Simulation summary

Formula	Space group	Case	observed	Functional	Remark	Result
AuCu5Cl6	R3	-	-	GFN1-xTB (tight binding)	without LO-TO splitting	highest zone-center phonon frequency 255 cm⁻¹
Sc3YAl2N6	C2/m	-	-	HSE	-	computed band gap 1.5 eV
Li6In5Ga	P3m1	-	-	SevenNet-0 (machine-learned potential)	-	elastic constant C11 42.96 GPa; elastic constant C12 30.05 GPa; elastic constant C13 25.01 GPa; elastic constant C33 47.52 GPa; elastic constant C44 2.28 GPa
Fe	Fm-3m	-	Fe (Im-3m): shear modulus 82 GPa (polycrystal, electrolytic); Fe (α, Im-3m): Young's modulus 210 GPa (293 K)	TPSS	doubtful	density of states within about 0.2 eV of the Fermi level 1.646 states/eV per atom; mean Fermi velocity 3.712 10⁵ m/s; shear modulus (Hill average) 190.2 GPa; Young's modulus (Hill average) 475.0 GPa; elastic constant C11 463.4 GPa; elastic constant C12 241.5 GPa
NiZn3	Pm-3m	-	-	GGA-PBEsol	-	volume 12 Å³ per atom
SnSi2CO8	P-4m2	-	-	SCAN	doubtful	hole mass (harmonic mean over directions) 2.132 m_e
Fe3CoB4	Pm	ε_[010] = +3%, uniaxial	-	GGA-PBE	-	volume 8 Å³ per atom
Mg6SSe5	R3	-	-	r²SCAN	-	volume 26 Å³ per atom
Sb4PO4I	C2/m	-	-	DFT-LDA	-	density of states within about 0.2 eV of the Fermi level 0.034 states/eV per atom
LaAu2Si2	I4/mmm	-	-	GGA-PBE	-	density of states within about 0.2 eV of the Fermi level 0.284 states/eV per atom
ScYO3	R3c	-2.25% [0001] uniaxial strain, lateral dimensions fixed	-	GGA-PBEsol	-	hole mass (harmonic mean over directions) 1.348 m_e; energy relative to the unstrained cell 4.035 meV/atom; uniaxial stress, positive in tension -4.309 GPa
beta-NaS	-	-	-	r²SCAN	-	computed smallest direct gap 1.652 eV
HfSi3O8	C2/m	-	-	GGA-PBE	-	computed band gap 3.5 eV
TiTaCo6	P4/mmm	-	-	GGA-PBE	-	volume 12 Å³ per atom
InAlN2	P3m1	-	-	GGA-PBEsol	-	density 5.460 g/cm³; mean distance to the nearest neighbour 1.966 Å; lattice constant a 3.312 Å; lattice constant c 16.30 Å; mean distance from the In site to its 4 nearest neighbours 2.113 Å
Cd2Cr3O8	P-1	-	-	PBE+U	-	volume 12 Å³ per atom